Compound; Case; Functional; Remark; Result
amorphous SiO2 with 4.1 OH per nm²; "reaction O-H* + Ru(cymene)(chd) → O-Ru(cymene)(chd·H)* (Ru(cymene)(chd) = (1,3-cyclohexadiene)(p-cymene)ruthenium) at a full inhibitor layer of acetic acid (bound by AcOH + OH* → C2H3O2* + H2O; 3.4 per nm²), less one molecule per cell,, 1.45 nm² cell, gas at 10 Pa"; transition-state theory on ωB97M-V//r2SCAN+rVV10; "not checked against measurements; an unconfirmed saddle; one patch of a glass that a learned potential made; the product can fall back, so it assumes a further step that takes 1 s; the slab has a lower form; with estimated vibrations"; "log10 of the net rate per site in s⁻¹, ignoring competing reactions (150 °C) -13.2; log10 of the net rate per site in s⁻¹, ignoring competing reactions (250 °C) -13.8; log10 of the net rate per site in s⁻¹, ignoring competing reactions (350 °C) -14.2"
clean W(110); reaction aniline → NHPh* + H* (by N-H scission), 1.13 nm² periodic slab, gas held at 10 Pa; transition-state theory on r2SCAN+rVV10; "this method missed its lab check on sticking probabilities; assumes that the H is carried off"; "log10 of the net rate per site in s⁻¹, ignoring competing reactions (150 °C) 4.2; log10 of the net rate per site in s⁻¹, ignoring competing reactions (250 °C) 4.4; log10 of the net rate per site in s⁻¹, ignoring competing reactions (350 °C) 4.3; log10 of the net rate per site in s⁻¹, ignoring competing reactions (450 °C) 4.3"
clean Mo(110); "reaction MoCp2H2 → C10H11Mo* + H* (by C-H scission; MoCp2H2 = bis(cyclopentadienyl)dihydridomolybdenum) at a full inhibitor layer of bis(dimethylamino)dimethylsilane (bound by SiMe2(NMe2)2 → SiC6H17N2* + ½ H2; 2.0 per nm²), 1.54 nm² periodic slab, gas held at 10 Pa"; transition-state theory on r2SCAN+rVV10; "not checked against measurements; from a constrained structure, not a true saddle; the inhibitors move aside, over an unknown barrier; the top may be a constrained point on the way into the layer; with estimated vibrations"; "log10 of the net rate per site in s⁻¹, ignoring competing reactions (150 °C) -8.8; log10 of the net rate per site in s⁻¹, ignoring competing reactions (250 °C) -7.3; log10 of the net rate per site in s⁻¹, ignoring competing reactions (350 °C) -6.3"
amorphous MoO₃ with 4.1 OH/nm² (model of the native oxide on Mo); "reaction O-H* + Hf(NMe2)4 → O-Hf(NMe2)3* + HNMe2 (Hf(NMe2)4 = tetrakis(dimethylamido)hafnium) at a full inhibitor layer of acetic acid (bound by AcOH + OH* → C2H3O2* + H2O; 4.1 per nm²), less one molecule per cell,, 1.46 nm² periodic slab, gas held at 10 Pa"; transition-state theory on rev-vdW-DF2//r2SCAN+rVV10; "not checked against measurements; a structure isn't fully relaxed; from a constrained structure, not a true saddle; its electronic state is in doubt; one patch of a glass that a learned potential made; the reference layer relaxed to a lower form; the true top may be higher; with estimated vibrations"; "log10 of the net rate per site in s⁻¹, ignoring competing reactions (150 °C) 4.1; log10 of the net rate per site in s⁻¹, ignoring competing reactions (250 °C) 4.1; log10 of the net rate per site in s⁻¹, ignoring competing reactions (350 °C) 4.0"